Calculated properties

rev-vdW-DF2//r2SCAN+rVV10 run on α-cristobalite SiO2(101) with 4.9 Q3 silanols (single Si-OH) per nm², reaction O-HfCl3* + MeNH2 → O-HfCl2(NHMe)* + HCl (co-reactant's ligand exchange; following O-H* + HfCl4 → O-HfCl3* + HCl; the grafted Hf is bonded to one O and one OH of the surface), 1.63 nm² surface cell (remark: r2SCAN+rVV10 missed its lab check on barriers; a lower path may exist; the saddle may be that of another motion) finished: activation energy from the adsorbed state = 1.90 eV, TS energy vs. separated reactants = 0.63 eV, backward barrier from the adsorbed products = 0.11 eV, overall barrier height, largest energy difference between any state and a later, higher one, counting desorption = 2.07 eV
PBE0-D3(BJ) on r2SCAN+rVV10 geometries run on Al2O3 glass, reaction Al-O + H2O → Al-OH + H-O of one molecule with one Al-O bond, one scissile bond of 1.72 Å selected for a low-lying transition state, with 4 O around the target Al and 3 Al around the leaving O, whose other bonds are at 127° and 148° to it (remark: barely checked against measurements; a learned potential made the glass; other bonds change too; probably about 0.2 eV too low, to judge by coupled cluster on molecules; the search is unsure in glasses with a metal; includes the molecule's move from another atom, where it may react more easily; the attacked bond doesn't fully break; a higher saddle may lie on the way) finished: reaction barrier measured from the molecule's most stable state beside the bond = 0.47 eV
r2SCAN+rVV10 run on bare Mo(110), reaction Hf(NMe2)4 → C8H23HfN4* + H* (by C-H scission; Hf(NMe2)4 = tetrakis(dimethylamido)hafnium), 1.12 nm² cell (remark: this method missed its lab check on barriers) finished: activation barrier from the adsorbed state = 0.47 eV, apparent activation energy relative to the separated reactants = -3.25 eV
HSE06-D3(BJ)//r2SCAN+rVV10 run on 2×1-reconstructed Si(100) with both atoms of each dimer terminated by one H apiece, reaction Hf(NEtMe)4 → Hf(NEtMe)3* + NEtMe* (opening one of the surface's Si-Si bonds; Hf(NEtMe)4 = tetrakis(ethylmethylamido)hafnium), 1.18 nm² supercell (remark: r2SCAN+rVV10 missed its lab check on barriers; crowded by its periodic images) finished: activation barrier from the adsorbed state = 1.26 eV, apparent activation energy relative to the separated reactants = 0.30 eV
ωB97M-V//r2SCAN+rVV10 run on F-terminated Si0.5Ge0.5(100)-(2×1) surface with one F per dimer atom, etch step (*Ge)2GeF2 + HF(g) → (*Ge)GeF3 + *GeH (HF breaking the Ge-Ge back bond; once the site has reacted with 1 F2), 1.22 nm² surface cell (remark: r2SCAN+rVV10 missed its lab check on barriers; one random arrangement of the alloy) finished: activation energy from the adsorbed state = 2.12 eV, E_TS relative to the separated reactants = 1.58 eV, E_b,rev = 1.65 eV
ωB97M-V//r2SCAN+rVV10 run on uncovered amorphous HfO2 surface, etch step PF3(g) → F (on 1 Hf) + PF2 (on 1 O) (PF3 breaking its P-F bond), 1.19 nm² surface cell (remark: not checked against measurements; a lower path may exist; one patch of a glass that a learned potential made) finished: activation energy from the adsorbed state = 0.14 eV, E_TS relative to the separated reactants = -0.73 eV, E_b,rev = 1.45 eV
ωB97M-V//r2SCAN+rVV10 run on β-Si3N4(0001) with 6.0 F and 6.0 NH per nm², ligand transfer F* + HCl → Cl* + HF, which hands Cl to a top Si atom (originally bonded to 3 N and 1 F), 1.50 nm² cell (remark: r2SCAN+rVV10 missed its lab check on barriers) finished: activation energy from the adsorbed state = 2.23 eV, E_TS relative to the separated reactants = 1.98 eV, backward barrier from the adsorbed product state = 1.59 eV, maximum energy climb along the path through desorption, from any state to a later one = 2.23 eV
r2SCAN+rVV10 run on Ru(0001) with 4.0 Cl per nm² on its terrace, etch step *RuO3 + *Cl → RuO3Cl(g) (the Ru is an adatom, and takes Cl from the terrace), 1.01 nm² cell (remark: not checked against measurements; a higher saddle may lie on the way; a lower path may exist; a structure isn't fully relaxed) finished: energy barrier = 1.20 eV
RPBE//r2SCAN+rVV10 run on bare Cu(111), reaction MoCp2H2 → C10H11Mo* + H* (by C-H scission; MoCp2H2 = bis(cyclopentadienyl)dihydridomolybdenum), 0.88 nm² cell (remark: r2SCAN+rVV10 missed its lab check on barriers) finished: activation barrier from the adsorbed state = 1.14 eV, apparent activation energy relative to the separated reactants = 1.52 eV